compound & symmetry & system & functional & remark & result & expt. \\
\hline
Gd2CCl & R-3m & (11-20) surface, 7.3 Å film & HSE06 hybrid DFT & - & calculated E_g 0.0 eV & - \\
Ba7Bi3O2 & No. 139 & neutral nitrogen interstitial defect, relative to the pure elements, supercell of 24 atoms & r2SCAN meta-GGA & - & E_f -0.1 eV & - \\
HfZrW2C4 (010) surface & No. 12 & d_slab = 7.9 Å & HSE12s & doubtful: it includes the strain energy of another functional's geometry & surface formation energy 3.2 J/m2 & - \\
NaCrSe2 & P-3m1 & - & PBEsol+SOC & - & maximum local spin moment 2.998 Bohr magnetons; largest magnitude of the atomic orbital moment μ_L 0.003 Bohr magnetons & NaCrSe2 (R-3m): ordered moment = 2.36 μB (for Cr, powder neutron diffraction) \\
AuSn3Sb & No. 14 & - & HSE06 hybrid DFT & doubtful: it includes the strain energy of another functional's geometry & ΔH_f 0.0 eV/atom & - \\
Pb8Sn4S9BrSe2 & No. 8 & closely spaced dopants & r2SCAN+rVV10 & doubtful: it includes the strain energy of another functional's geometry & defect–defect interaction energy (negative if attractive) 0.402 eV & - \\
Zr3Co4Ge4 & No. 12 & iron on the cobalt site, 1-in-12 replacement & r2SCAN meta-GGA & - & DOS within ~0.4 eV of E_F 0.551 states/eV per atom; spin polarization around the Fermi energy -27.58 %; net μ_spin per cell 12.41 Bohr magnetons; maximum local spin moment 2.668 Bohr magnetons & - \\
LaHI2 & - & two-dimensional crystal & r2SCAN+D3(BJ)-ATM & - & ionization potential (IP) 6.8 eV & - \\
TiRh4Zn2Ge & No. 123 & - & r2SCAN+SOC & - & DOS within ~0.4 eV of E_F 0.319 states/eV per atom & - \\
Hf3TiAu4 & No. 42 & - & PBEsol+DMFT & - & largest local d moment surviving at long times in the paramagnet 1.277 Bohr magnetons; max. instantaneous d moment 1.941 Bohr magnetons & - \\
CeOsSi3 & No. 107 & neutral cerium-site vacancy, 25-site supercell & r2SCAN meta-GGA & doubtful & DOS within ~0.4 eV of E_F 0.972 states/eV per atom & - \\
CaHf2Ir2 & I4/mmm & (100) surface, 4.4 Å film & optB86b-vdW & doubtful & DOS within ~0.2 eV of E_F 0.943 states/eV per atom & - \\
Hf2ZrGeO8 & No. 121 & neutral fluorine interstitial defect, 24-site supercell & r2SCAN meta-GGA & - & maximum atomic displacement in the host lattice 0.342 Å & - \\
HfNb2N (101) surface & No. 129 & d_slab = 9.3 Å & optB88-vdW & - & calculated E_g 0.0 eV & - \\
δ-gallium monoselenide & - & two-dimensional crystal, 1L nanosheet & rev-vdW-DF2 & - & electron affinity χ 4.1 eV & GaSe (phase not stated): electron affinity = 3.35 eV \\
Hf3Cu2Zn3 & No. 189 & neutral xenon interstitial defect, 24-site supercell & HSE06 hybrid DFT & - & DOS within ~0.4 eV of E_F 0.438 states/eV per atom & - \\
LiTlHgTe2 (001) surface & No. 12 & d_slab = 9.1 Å & HSE06 hybrid DFT & - & average nearest-neighbor distance ⟨d_NN⟩ 2.910 Å; film thickness t from the outermost nuclear positions 6.546 Å; minimum atomic pair distance r_min 2.801 Å & - \\
L21 MnCu2In (110) surface & - & d_slab = 8.6 Å & DFT-LDA & doubtful & spin polarization around the Fermi energy -26.25 % & - \\
Ge3C2 & I-4m2 & In substituting for Ge (site 1 of 4), 16.7% In & DFT-LDA & - & DOS within ~0.4 eV of E_F 0.163 states/eV per atom & - \\
Mn2AlSi (100) surface & No. 139 & d_slab = 3.7 Å & PBEsol+SOC & doubtful: it includes the strain energy of another functional's geometry & surface formation energy 2.0 J/m2 & - \\
Ti4CuBi2 (101) surface & No. 140 & d_slab = 8.7 Å & HSE06 hybrid DFT & - & DOS within ~0.2 eV of E_F 0.591 states/eV per atom & - \\
Sc4Ru3Ga & No. 166 & neutral ruthenium-site vacancy (8-fold site), relative to the pure elements, supercell of 32 atoms & r2SCAN meta-GGA & - & E_f 1.7 eV & - \\
AgCu2PS4 & Pmn21 & Mo substituting for P, 1 in 4 & r2SCAN+D3(BJ) & - & substitutional energy -0.3 eV & - \\
MnBiS2Cl (010) surface & No. 62 & d_slab = 7.7 Å & DFT-LDA & not the ground state & maximum local spin moment 4.476 Bohr magnetons & - \\